Relaxed structures from a DFT study of Mn substituting for Cu at the coincidence interface of Al-terminated θ-CuAl2(001) with N-terminated WC-type TaN(0001)

They can include metastable forms and reference structures, such as a clean host or a free molecule. Learned potentials proposed many of the starting structures, and made any amorphous part.

A slab (Al70Cu34MnN60Ta45, net moment 3.4 μB), relaxed in r2SCAN with the first 48 atoms held:
210
Lattice="6.0007 6.0007 0 -12.0015 6.0007 0 0 0 35.67" pbc="T T F"
Ta 0.441 1.294 13.439
Ta 2.414 3.296 13.401
Ta -6.003 5.741 13.444
Ta -8.792 6.501 13.379
Ta -3.972 7.672 13.428
Ta -4.737 10.483 13.443
Ta -2.379 2.1 13.466
Ta -5.167 2.895 13.484
Ta -0.363 4.107 13.478
Ta -3.17 4.881 13.535
Ta 4.445 5.267 13.467
Ta 1.62 6.073 13.479
Ta -1.151 6.881 13.515
Ta -6.811 8.509 13.485
Ta -2.006 9.705 13.464
N 0.851 2.896 14.829
N -1.916 3.66 14.823
N -4.884 4.519 14.79
N -7.643 5.353 14.808
N 0.045 5.705 14.819
N -10.351 6.089 14.806
N -2.757 6.54 14.824
N -5.588 7.357 14.766
N 2.057 7.645 14.844
N -8.462 8.091 14.787
N -3.585 9.213 14.848
N -1.157 0.886 14.882
N 2.834 4.846 14.869
N -6.291 10.122 14.871
N -0.752 8.518 15.038
Al -6.489 4.3 15.822
Al -5.239 8.851 15.843
Al -0.708 2.571 15.868
Al 3.184 6.413 15.864
Al -8.789 6.513 15.942
Al -2.411 8.03 15.896
Al -5.866 11.696 15.854
Al 2.431 3.262 15.98
Cu -4.394 6.072 15.993
Al 0.871 7.958 16.275
Cu -2.256 4.601 16.615
Al 0.235 5.35 16.665
Al -6.303 6.619 17.544
Al -4.516 4.263 17.617
Cu -1.063 0.654 17.703
Cu -2.762 2.56 17.84
Cu -3.429 9.233 17.809
Cu -8.434 8.206 17.868
N -1.25 0.968 6.515
N 0.751 2.969 6.51
N -2.046 3.766 6.535
N -4.841 4.563 6.535
N 2.753 4.971 6.513
N -7.643 5.362 6.508
N -0.045 5.766 6.534
N -10.449 6.167 6.498
N -2.842 6.562 6.536
N -5.645 7.365 6.512
N 1.956 7.767 6.533
N -8.447 8.169 6.498
N -0.841 8.562 6.533
N -3.644 9.365 6.512
N -6.45 10.17 6.506
Ta 0.403 1.316 7.564
Ta -2.394 2.114 7.592
Ta -5.192 2.912 7.6
Ta 2.405 3.318 7.561
Ta -0.393 4.114 7.589
Ta -3.191 4.912 7.605
Ta 4.405 5.317 7.573
Ta -5.994 5.714 7.578
Ta 1.607 6.115 7.591
Ta -8.796 6.516 7.553
Ta -1.191 6.912 7.602
Ta -3.994 7.715 7.578
Ta -6.795 8.516 7.566
Ta -1.992 9.714 7.578
Ta -4.796 10.516 7.564
N -1.177 0.893 9.141
N 0.822 2.896 9.135
N 2.827 4.899 9.139
N -7.568 5.285 9.136
N -10.376 6.09 9.124
N -5.57 7.291 9.14
N -8.372 8.095 9.124
N -3.567 9.287 9.14
N -6.373 10.092 9.133
N -1.975 3.694 9.162
N -4.768 4.488 9.163
N 0.027 5.695 9.161
N -2.765 6.486 9.165
N 2.027 7.694 9.161
N -0.768 8.487 9.162
Ta 0.423 1.292 10.541
Ta 2.426 3.294 10.534
Ta -8.774 6.49 10.524
Ta -6.774 8.494 10.546
Ta -4.773 10.489 10.542
Ta -2.374 2.093 10.57
Ta -5.172 2.892 10.581
Ta -0.375 4.093 10.568
Ta -3.172 4.889 10.588
Ta 4.429 5.293 10.554
Ta -5.972 5.692 10.555
Ta 1.628 6.094 10.569
Ta -1.17 6.891 10.585
Ta -3.97 7.686 10.554
Ta -1.968 9.687 10.557
N -1.175 0.89 11.993
N 0.82 2.891 11.978
N -1.981 3.698 12.025
N -4.779 4.498 12.026
N 2.835 4.899 11.992
N -7.58 5.293 11.98
N 0.025 5.701 12.018
N -10.387 6.095 11.968
N -2.764 6.479 12.026
N -5.59 7.309 11.982
N 2.022 7.7 12.018
N -8.379 8.102 11.964
N -0.774 8.499 12.023
N -3.571 9.291 11.986
N -6.373 10.095 11.997
Cu -10.682 7.266 17.72
Cu 2.144 6.41 18.075
Cu -0.395 3.385 18.169
Cu -6.938 3.852 18.222
Cu -6.058 9.08 18.2
Cu -3.799 6.681 18.257
Al -8.794 5.523 18.513
Al 3.864 4.611 18.874
Al -2.347 4.741 19.226
Al -1.691 7.635 19.229
Al -5.504 11.418 19.32
Al 0.285 5.639 19.517
Al 1.724 2.936 19.588
Al -4.435 2.535 19.708
Al -1.506 1.477 19.803
Al -5.571 5.413 19.822
Al -7.314 7.423 19.91
Al -4.351 8.584 19.931
Cu -0.558 3.569 20.629
Cu 2.412 6.365 20.578
Cu -9.598 6.605 20.564
Cu -6.549 3.333 20.704
Cu -3.503 6.394 20.743
Cu -6.497 9.535 20.699
Al 0.407 1.461 21.827
Al -7.61 5.409 21.797
Al 4.439 5.484 21.767
Al -2.675 2.542 21.925
Al 1.463 4.461 21.911
Al -1.49 5.541 21.922
Al -4.461 10.44 21.893
Al -4.535 4.376 22.047
Al -5.631 7.348 22.033
Al 0.412 7.393 21.98
Al -2.548 8.449 21.976
Al -8.674 8.542 22.002
Cu -0.57 3.47 23.03
Cu -9.609 6.437 23.136
Cu 2.436 6.474 23.104
Cu -6.565 3.416 23.176
Cu -3.525 6.474 23.174
Cu -6.588 9.454 23.169
Al -5.841 11.644 23.928
Al 3.277 4.4 24.134
Al -1.659 1.601 24.176
Al -8.588 4.372 24.152
Al -2.642 4.377 24.177
Al 0.46 5.413 24.184
Al 1.42 2.458 24.325
Al -5.648 5.543 24.284
Al -7.602 7.407 24.304
Al -4.567 8.501 24.281
Al -4.614 2.45 24.406
Al -1.475 7.351 24.465
Cu -0.519 3.503 25.529
Cu -3.641 6.637 25.626
Cu -6.697 3.48 25.654
Al -9.907 6.059 25.709
Al -6.633 9.696 25.697
Al 2.543 6.432 25.953
Cu -2.795 2.805 26.223
Al -0.736 0.412 26.328
Cu 1.894 4.112 26.325
Al -7.35 5.776 26.524
Cu 0.191 5.961 26.514
Cu -8.498 8.145 26.574
Al -3.301 9.289 26.592
Al -4.734 4.647 26.685
Al -2.045 5.143 26.661
Cu 1.031 1.906 26.854
Mn -5.585 7.714 26.925
Cu -1.565 7.589 27.105
Cu 1.077 8.163 27.334
Al 3.922 4.722 27.935
Al -0.551 3.429 28.055
Al -5.402 10.174 28.091
Al -6.85 3.61 28.232
Al -3.581 6.711 28.295
Al -9.319 6.201 28.389
Al -2.583 1.437 28.525
Al 1.476 5.592 28.636
Al 2.11 2.921 28.831
Al 0.033 0.768 28.892
Al -3.277 3.953 28.85
Al -7.313 8.269 28.865
Al -6.074 5.964 28.975
Al -1.072 6.002 29.021

A slab (Al70Cu34MnN60Ta45, net moment 3.2 μB), relaxed in r2SCAN with the first 48 atoms held:
210
Lattice="6.0007 6.0007 0 -12.0015 6.0007 0 0 0 35.67" pbc="T T F"
Ta 0.441 1.294 13.439
Ta 2.414 3.296 13.401
Ta -6.003 5.741 13.444
Ta -8.792 6.501 13.379
Ta -3.972 7.672 13.428
Ta -4.737 10.483 13.443
Ta -2.379 2.1 13.466
Ta -5.167 2.895 13.484
Ta -0.363 4.107 13.478
Ta -3.17 4.881 13.535
Ta 4.445 5.267 13.467
Ta 1.62 6.073 13.479
Ta -1.151 6.881 13.515
Ta -6.811 8.509 13.485
Ta -2.006 9.705 13.464
N 0.851 2.896 14.829
N -1.916 3.66 14.823
N -4.884 4.519 14.79
N -7.643 5.353 14.808
N 0.045 5.705 14.819
N -10.351 6.089 14.806
N -2.757 6.54 14.824
N -5.588 7.357 14.766
N 2.057 7.645 14.844
N -8.462 8.091 14.787
N -3.585 9.213 14.848
N -1.157 0.886 14.882
N 2.834 4.846 14.869
N -6.291 10.122 14.871
N -0.752 8.518 15.038
Al -6.489 4.3 15.822
Al -5.239 8.851 15.843
Al -0.708 2.571 15.868
Al 3.184 6.413 15.864
Al -8.789 6.513 15.942
Al -2.411 8.03 15.896
Al -5.866 11.696 15.854
Al 2.431 3.262 15.98
Cu -4.394 6.072 15.993
Al 0.871 7.958 16.275
Cu -2.256 4.601 16.615
Al 0.235 5.35 16.665
Al -6.303 6.619 17.544
Al -4.516 4.263 17.617
Cu -1.063 0.654 17.703
Cu -2.762 2.56 17.84
Cu -3.429 9.233 17.809
Cu -8.434 8.206 17.868
N -1.25 0.968 6.515
N 0.751 2.969 6.51
N -2.046 3.766 6.535
N -4.841 4.563 6.535
N 2.753 4.971 6.513
N -7.643 5.362 6.508
N -0.045 5.766 6.534
N -10.449 6.167 6.499
N -2.842 6.563 6.536
N -5.645 7.365 6.512
N 1.956 7.767 6.533
N -8.447 8.169 6.498
N -0.841 8.562 6.533
N -3.644 9.365 6.512
N -6.45 10.17 6.506
Ta 0.403 1.315 7.564
Ta -2.394 2.114 7.592
Ta -5.192 2.912 7.6
Ta 2.405 3.318 7.561
Ta -0.393 4.114 7.589
Ta -3.191 4.912 7.605
Ta 4.405 5.317 7.573
Ta -5.994 5.714 7.578
Ta 1.607 6.115 7.591
Ta -8.796 6.516 7.553
Ta -1.191 6.912 7.602
Ta -3.994 7.715 7.578
Ta -6.795 8.516 7.566
Ta -1.992 9.714 7.578
Ta -4.796 10.515 7.564
N -1.177 0.893 9.141
N 0.822 2.896 9.135
N 2.827 4.899 9.139
N -7.568 5.285 9.136
N -10.377 6.09 9.124
N -5.571 7.291 9.14
N -8.372 8.095 9.124
N -3.567 9.287 9.14
N -6.373 10.092 9.134
N -1.975 3.694 9.162
N -4.768 4.488 9.163
N 0.027 5.695 9.161
N -2.766 6.486 9.165
N 2.027 7.694 9.161
N -0.768 8.487 9.162
Ta 0.423 1.292 10.541
Ta 2.426 3.295 10.534
Ta -8.775 6.49 10.525
Ta -6.774 8.494 10.546
Ta -4.773 10.489 10.542
Ta -2.374 2.093 10.57
Ta -5.172 2.892 10.581
Ta -0.375 4.093 10.568
Ta -3.172 4.889 10.588
Ta 4.429 5.293 10.554
Ta -5.972 5.692 10.555
Ta 1.628 6.094 10.569
Ta -1.17 6.891 10.585
Ta -3.97 7.686 10.554
Ta -1.968 9.687 10.557
N -1.175 0.89 11.993
N 0.82 2.891 11.978
N -1.98 3.698 12.025
N -4.779 4.498 12.026
N 2.835 4.899 11.992
N -7.58 5.293 11.98
N 0.025 5.701 12.019
N -10.387 6.095 11.968
N -2.763 6.479 12.026
N -5.59 7.309 11.982
N 2.022 7.7 12.018
N -8.379 8.103 11.964
N -0.774 8.499 12.023
N -3.571 9.29 11.986
N -6.373 10.095 11.997
Cu -10.685 7.28 17.72
Cu 2.155 6.401 18.086
Cu -0.384 3.377 18.172
Cu -6.938 3.862 18.219
Cu -3.786 6.676 18.243
Cu -6.063 9.096 18.193
Al -8.796 5.529 18.523
Al 3.868 4.603 18.87
Al -2.335 4.712 19.229
Al -1.679 7.637 19.212
Al -5.5 11.425 19.328
Al 0.295 5.621 19.528
Al 1.741 2.923 19.623
Al -4.425 2.501 19.701
Al -1.509 1.462 19.811
Al -5.579 5.424 19.812
Al -7.324 7.44 19.909
Al -4.366 8.575 19.923
Cu -0.53 3.548 20.642
Cu 2.419 6.32 20.604
Cu -9.594 6.594 20.594
Cu -6.53 3.336 20.686
Cu -3.491 6.38 20.702
Cu -6.495 9.548 20.702
Al -7.609 5.421 21.797
Al 4.443 5.47 21.83
Al 0.418 1.452 21.86
Al -2.679 2.523 21.914
Al -1.479 5.512 21.905
Al -2.533 8.45 21.929
Al -4.458 10.449 21.91
Al -4.527 4.356 22.019
Al 1.494 4.409 21.977
Al -5.654 7.343 22.024
Al 0.414 7.374 21.971
Al -8.626 8.531 22.045
Cu -0.555 3.46 23.054
Cu -3.525 6.431 23.094
Cu 2.418 6.417 23.137
Cu -6.562 3.426 23.153
Cu -9.603 6.437 23.189
Cu -6.539 9.462 23.199
Al -5.833 11.661 23.999
Al -1.687 1.589 24.115
Al -8.574 4.388 24.153
Al -2.619 4.368 24.184
Al 0.433 5.385 24.243
Al -4.469 8.468 24.17
Al 3.408 4.352 24.297
Al -5.648 5.503 24.292
Al -7.6 7.431 24.343
Al -4.614 2.442 24.352
Al 1.455 2.455 24.391
Al -1.501 7.377 24.35
Cu -3.596 6.506 25.503
Cu -0.545 3.429 25.596
Cu -6.71 3.488 25.632
Al -9.887 6.069 25.792
Al 2.483 6.399 25.944
Al -6.249 9.743 25.861
Cu -2.864 2.76 26.174
Cu -5.789 7.316 26.177
Al -0.831 0.695 26.327
Cu 1.959 4.068 26.362
Al -3.341 9.315 26.521
Cu 0.163 5.743 26.64
Al -4.751 4.568 26.774
Al -2.118 5.063 26.767
Mn -8.301 8.156 26.768
Al -7.424 5.616 26.851
Cu -1.645 7.519 26.893
Cu 1.095 1.905 26.985
Cu 0.924 8.057 27.047
Al 4.146 4.692 27.842
Al -3.811 6.937 28.027
Al -0.391 3.563 28.166
Al -0.848 9.353 28.288
Al -2.754 1.703 28.538
Al -9.411 6.411 28.528
Al -5.099 10.288 28.455
Al -6.42 7.973 28.607
Al 1.568 5.639 28.74
Al -0.175 0.799 28.895
Al 2.273 3.058 28.887
Al -1.049 6.255 28.971
Al -3.203 4.324 29.167
Al -5.711 5.492 29.306

A slab (Al70Cu34MnN60Ta45, net moment 3.2 μB), relaxed in r2SCAN with the first 48 atoms held:
210
Lattice="6.0007 6.0007 0 -12.0015 6.0007 0 0 0 35.67" pbc="T T F"
Ta 0.441 1.294 13.439
Ta 2.414 3.296 13.401
Ta -6.003 5.741 13.444
Ta -8.792 6.501 13.379
Ta -3.972 7.672 13.428
Ta -4.737 10.483 13.443
Ta -2.379 2.1 13.466
Ta -5.167 2.895 13.484
Ta -0.363 4.107 13.478
Ta -3.17 4.881 13.535
Ta 4.445 5.267 13.467
Ta 1.62 6.073 13.479
Ta -1.151 6.881 13.515
Ta -6.811 8.509 13.485
Ta -2.006 9.705 13.464
N 0.851 2.896 14.829
N -1.916 3.66 14.823
N -4.884 4.519 14.79
N -7.643 5.353 14.808
N 0.045 5.705 14.819
N -10.351 6.089 14.806
N -2.757 6.54 14.824
N -5.588 7.357 14.766
N 2.057 7.645 14.844
N -8.462 8.091 14.787
N -3.585 9.213 14.848
N -1.157 0.886 14.882
N 2.834 4.846 14.869
N -6.291 10.122 14.871
N -0.752 8.518 15.038
Al -6.489 4.3 15.822
Al -5.239 8.851 15.843
Al -0.708 2.571 15.868
Al 3.184 6.413 15.864
Al -8.789 6.513 15.942
Al -2.411 8.03 15.896
Al -5.866 11.696 15.854
Al 2.431 3.262 15.98
Cu -4.394 6.072 15.993
Al 0.871 7.958 16.275
Cu -2.256 4.601 16.615
Al 0.235 5.35 16.665
Al -6.303 6.619 17.544
Al -4.516 4.263 17.617
Cu -1.063 0.654 17.703
Cu -2.762 2.56 17.84
Cu -3.429 9.233 17.809
Cu -8.434 8.206 17.868
N -1.25 0.968 6.515
N 0.751 2.969 6.51
N -2.046 3.766 6.535
N -4.841 4.563 6.535
N 2.753 4.971 6.513
N -7.643 5.362 6.508
N -0.045 5.766 6.534
N -10.449 6.167 6.499
N -2.842 6.563 6.536
N -5.645 7.365 6.512
N 1.955 7.767 6.533
N -8.447 8.169 6.498
N -0.841 8.562 6.533
N -3.644 9.365 6.512
N -6.45 10.17 6.506
Ta 0.403 1.316 7.564
Ta -2.394 2.114 7.592
Ta -5.192 2.912 7.6
Ta 2.405 3.317 7.561
Ta -0.393 4.114 7.589
Ta -3.191 4.912 7.605
Ta 4.405 5.317 7.573
Ta -5.994 5.714 7.578
Ta 1.607 6.115 7.591
Ta -8.796 6.516 7.553
Ta -1.191 6.912 7.602
Ta -3.994 7.715 7.579
Ta -6.795 8.516 7.566
Ta -1.993 9.714 7.578
Ta -4.796 10.516 7.564
N -1.177 0.893 9.141
N 0.822 2.896 9.135
N 2.827 4.899 9.139
N -7.568 5.285 9.136
N -10.377 6.09 9.124
N -5.571 7.291 9.14
N -8.372 8.095 9.124
N -3.567 9.287 9.14
N -6.373 10.092 9.133
N -1.975 3.694 9.162
N -4.768 4.488 9.163
N 0.027 5.695 9.161
N -2.765 6.486 9.165
N 2.027 7.694 9.161
N -0.768 8.487 9.162
Ta 0.423 1.292 10.541
Ta 2.426 3.295 10.534
Ta -8.775 6.49 10.524
Ta -6.774 8.494 10.546
Ta -4.773 10.489 10.542
Ta -2.374 2.093 10.57
Ta -5.172 2.892 10.581
Ta -0.375 4.093 10.568
Ta -3.172 4.889 10.588
Ta 4.429 5.293 10.554
Ta -5.972 5.692 10.555
Ta 1.628 6.094 10.569
Ta -1.17 6.891 10.585
Ta -3.97 7.686 10.554
Ta -1.968 9.687 10.557
N -1.175 0.89 11.993
N 0.82 2.891 11.978
N -1.98 3.698 12.025
N -4.779 4.498 12.026
N 2.835 4.899 11.992
N -7.58 5.293 11.98
N 0.025 5.701 12.018
N -10.387 6.095 11.968
N -2.763 6.479 12.026
N -5.59 7.309 11.982
N 2.022 7.7 12.018
N -8.379 8.103 11.964
N -0.774 8.499 12.023
N -3.571 9.291 11.986
N -6.373 10.095 11.997
Cu -10.681 7.27 17.729
Cu 2.15 6.402 18.078
Cu -0.383 3.372 18.177
Cu -6.942 3.87 18.203
Cu -3.796 6.676 18.244
Cu -6.073 9.098 18.196
Al -8.8 5.526 18.527
Al 3.862 4.608 18.899
Al -2.334 4.729 19.217
Al -1.687 7.635 19.192
Al -5.504 11.417 19.335
Al 0.292 5.62 19.517
Al 1.732 2.913 19.632
Al -4.393 2.529 19.714
Al -1.493 1.472 19.813
Al -5.576 5.436 19.81
Al -7.33 7.437 19.914
Al -4.38 8.578 19.915
Cu -6.533 3.334 20.639
Cu 2.422 6.33 20.581
Cu -9.601 6.589 20.597
Cu -0.545 3.557 20.652
Cu -3.492 6.391 20.709
Cu -6.502 9.533 20.724
Al -7.628 5.422 21.784
Al 4.471 5.493 21.791
Al 0.414 1.443 21.888
Al -2.656 2.546 21.929
Al -1.501 5.509 21.92
Al 0.395 7.381 21.929
Al -2.564 8.472 21.896
Al -4.489 10.447 21.924
Al -4.498 4.369 21.996
Al 1.457 4.439 21.957
Al -5.644 7.364 22.038
Al -8.655 8.512 22.05
Cu -6.568 3.46 23.067
Cu -0.559 3.472 23.079
Cu -3.547 6.459 23.12
Cu 2.401 6.471 23.099
Cu -9.601 6.429 23.204
Cu -6.577 9.448 23.227
Al -1.634 1.546 24.117
Al -8.617 4.344 24.125
Al 3.303 4.424 24.072
Al -5.8 11.596 24.056
Al -5.603 5.517 24.245
Al 0.372 5.456 24.243
Al -1.539 7.44 24.217
Al -4.591 2.483 24.291
Al -2.588 4.411 24.258
Al -4.602 8.438 24.335
Al 1.461 2.46 24.365
Al -7.552 7.364 24.352
Cu -6.67 3.437 25.523
Cu -0.498 3.384 25.613
Cu -3.488 6.504 25.591
Al -9.861 5.998 25.878
Al 2.539 6.388 25.866
Al -6.797 9.683 25.866
Cu -2.845 2.696 26.142
Al -0.666 0.725 26.368
Cu 2.617 4.062 26.436
Al -7.224 5.614 26.521
Al -3.109 9.063 26.496
Al -4.656 4.505 26.554
Cu 0.418 5.489 26.696
Cu -1.318 7.346 26.711
Cu -8.277 7.825 26.747
Cu 1.27 2.069 26.858
Al -1.972 4.894 26.924
Mn -5.449 7.635 26.873
Cu 1.152 7.871 27.461
Al -5.067 10.213 27.927
Al -6.709 3.382 28.132
Al -3.405 6.649 28.241
Al -0.127 3.551 28.326
Al 4.376 5.029 28.33
Al -2.369 1.72 28.521
Al -9.008 6.133 28.601
Al 1.832 5.598 28.734
Al 2.518 2.95 28.842
Al 0.339 0.869 28.883
Al -5.933 5.834 28.94
Al -0.698 6.411 28.924
Al -6.928 8.327 28.885
Al -3.845 3.89 28.999

A slab (Al70Cu34MnN60Ta45, net moment 2.4 μB), relaxed in r2SCAN with the first 48 atoms held:
210
Lattice="6.0007 6.0007 0 -12.0015 6.0007 0 0 0 35.67" pbc="T T F"
Ta 0.441 1.294 13.439
Ta 2.414 3.296 13.401
Ta -6.003 5.741 13.444
Ta -8.792 6.501 13.379
Ta -3.972 7.672 13.428
Ta -4.737 10.483 13.443
Ta -2.379 2.1 13.466
Ta -5.167 2.895 13.484
Ta -0.363 4.107 13.478
Ta -3.17 4.881 13.535
Ta 4.445 5.267 13.467
Ta 1.62 6.073 13.479
Ta -1.151 6.881 13.515
Ta -6.811 8.509 13.485
Ta -2.006 9.705 13.464
N 0.851 2.896 14.829
N -1.916 3.66 14.823
N -4.884 4.519 14.79
N -7.643 5.353 14.808
N 0.045 5.705 14.819
N -10.351 6.089 14.806
N -2.757 6.54 14.824
N -5.588 7.357 14.766
N 2.057 7.645 14.844
N -8.462 8.091 14.787
N -3.585 9.213 14.848
N -1.157 0.886 14.882
N 2.834 4.846 14.869
N -6.291 10.122 14.871
N -0.752 8.518 15.038
Al -6.489 4.3 15.822
Al -5.239 8.851 15.843
Al -0.708 2.571 15.868
Al 3.184 6.413 15.864
Al -8.789 6.513 15.942
Al -2.411 8.03 15.896
Al -5.866 11.696 15.854
Al 2.431 3.262 15.98
Cu -4.394 6.072 15.993
Al 0.871 7.958 16.275
Cu -2.256 4.601 16.615
Al 0.235 5.35 16.665
Al -6.303 6.619 17.544
Al -4.516 4.263 17.617
Cu -1.063 0.654 17.703
Cu -2.762 2.56 17.84
Cu -3.429 9.233 17.809
Cu -8.434 8.206 17.868
N -1.25 0.968 6.515
N 0.751 2.969 6.51
N -2.046 3.766 6.535
N -4.841 4.563 6.535
N 2.753 4.971 6.513
N -7.643 5.362 6.508
N -0.045 5.766 6.534
N -10.449 6.167 6.499
N -2.842 6.563 6.536
N -5.645 7.365 6.512
N 1.956 7.767 6.534
N -8.447 8.169 6.498
N -0.841 8.562 6.533
N -3.644 9.365 6.512
N -6.45 10.17 6.506
Ta 0.403 1.315 7.565
Ta -2.394 2.114 7.592
Ta -5.192 2.912 7.6
Ta 2.405 3.318 7.561
Ta -0.393 4.114 7.59
Ta -3.191 4.912 7.605
Ta 4.405 5.317 7.573
Ta -5.994 5.714 7.578
Ta 1.607 6.115 7.591
Ta -8.796 6.516 7.553
Ta -1.191 6.912 7.602
Ta -3.994 7.715 7.579
Ta -6.795 8.516 7.566
Ta -1.993 9.714 7.578
Ta -4.796 10.515 7.564
N -1.177 0.893 9.141
N 0.822 2.896 9.135
N 2.827 4.899 9.14
N -7.568 5.285 9.136
N -10.377 6.09 9.125
N -5.571 7.291 9.14
N -8.372 8.095 9.125
N -3.567 9.287 9.14
N -6.373 10.092 9.134
N -1.975 3.694 9.162
N -4.768 4.488 9.163
N 0.027 5.695 9.161
N -2.766 6.486 9.165
N 2.027 7.694 9.161
N -0.768 8.487 9.162
Ta 0.423 1.292 10.542
Ta 2.426 3.295 10.535
Ta -8.775 6.49 10.525
Ta -6.774 8.494 10.547
Ta -4.773 10.489 10.542
Ta -2.374 2.093 10.571
Ta -5.172 2.892 10.581
Ta -0.375 4.094 10.568
Ta -3.172 4.889 10.588
Ta 4.429 5.293 10.554
Ta -5.972 5.692 10.555
Ta 1.628 6.094 10.569
Ta -1.17 6.891 10.585
Ta -3.97 7.686 10.554
Ta -1.968 9.687 10.557
N -1.175 0.89 11.993
N 0.82 2.891 11.978
N -1.98 3.698 12.025
N -4.778 4.498 12.026
N 2.835 4.899 11.992
N -7.58 5.293 11.98
N 0.025 5.7 12.019
N -10.387 6.095 11.968
N -2.763 6.479 12.026
N -5.591 7.309 11.982
N 2.022 7.7 12.018
N -8.379 8.103 11.964
N -0.774 8.499 12.023
N -3.571 9.291 11.986
N -6.374 10.096 11.997
Cu -10.678 7.278 17.735
Cu 2.141 6.41 18.087
Cu -0.414 3.41 18.163
Cu -6.919 3.845 18.229
Cu -3.774 6.685 18.24
Cu -6.067 9.097 18.182
Al -8.768 5.516 18.485
Al 3.865 4.637 18.912
Al -2.356 4.745 19.239
Al -1.7 7.661 19.273
Al -5.49 11.413 19.28
Al 0.268 5.674 19.538
Al 1.678 2.999 19.553
Al -1.492 1.505 19.81
Al -4.387 2.566 19.753
Al -5.528 5.417 19.819
Al -7.257 7.432 19.879
Al -4.38 8.569 19.919
Cu -9.597 6.673 20.457
Cu -0.566 3.594 20.649
Cu 2.427 6.369 20.591
Cu -6.517 3.355 20.715
Cu -6.506 9.571 20.671
Cu -3.489 6.412 20.75
Al -7.604 5.43 21.742
Al 0.426 1.511 21.845
Al 4.512 5.547 21.817
Al 1.417 4.482 21.913
Al -8.647 8.596 21.872
Al -4.483 10.491 21.856
Al -2.624 2.549 21.982
Al -1.495 5.523 21.967
Al -5.635 7.353 22.028
Al 0.417 7.399 21.991
Al -2.568 8.516 21.961
Al -4.482 4.381 22.069
Cu -9.558 6.503 22.98
Cu -0.55 3.49 23.116
Cu 2.449 6.466 23.107
Cu -6.552 3.477 23.163
Cu -3.519 6.468 23.171
Cu -6.595 9.486 23.166
Al 3.199 4.28 23.96
Al -5.647 11.583 24.04
Al -1.535 1.524 24.166
Al -8.602 4.562 24.154
Al -7.631 7.438 24.228
Al -4.546 8.563 24.185
Al 0.535 5.336 24.328
Al -1.46 7.388 24.27
Al -4.561 2.42 24.39
Al -2.554 4.429 24.362
Al -5.592 5.547 24.363
Al 1.316 2.154 24.488
Cu -6.651 3.485 25.616
Cu -3.571 6.559 25.632
Cu -0.444 3.37 25.822
Al 2.827 6.268 25.91
Al -6.931 9.943 25.889
Cu 2.082 3.92 26.129
Mn -0.483 0.565 26.188
Cu -2.793 2.713 26.196
Cu -5.863 7.558 26.155
Al -3.088 9.149 26.322
Al -10.135 5.644 26.382
Al -7.439 5.62 26.58
Cu -8.423 7.947 26.578
Cu 0.357 5.638 26.731
Cu -1.476 7.354 26.739
Al -4.729 4.612 26.864
Cu 0.944 8.007 26.989
Al -2.05 4.927 27.158
Al 1.206 1.966 27.446
Al -3.93 7.347 28.072
Al -1.376 1.873 28.157
Al -0.915 9.331 28.299
Al -6.323 11.228 28.253
Al -6.452 8.531 28.385
Al 3.077 3.659 28.493
Al 2.052 6.207 28.63
Al 0.258 4.068 28.702
Al -3.785 10.112 28.719
Al -3.685 2.928 28.833
Al -8.664 6.685 28.827
Al -6.034 5.846 29.045
Al -0.748 6.573 28.99
Al -3.285 5.336 29.613
